First-principles data

| Formula | System | Method | Ga-N Wiberg bond order (bond to the leaving group) | Intrinsic atomic orbital charge on the central Ga [e] | Intrinsic atomic orbital charge on the leaving N [e] |
|---|---|---|---|---|---|
| the intermediate in the aqueous cleavage of the Ga-N bond of Ga(OH)F(H2O)-NHGa(OH)2(H2O) (a cluster model of GaN) by HF | 3 further explicit waters, etchant at 1 mol/L, a path on which the metal first binds the new group; at this point: with the bond whole and a new group other than water on the metal | ωB97M-V/SMD//B3LYP-D4 | 0.47 | 1.34 | -0.95 |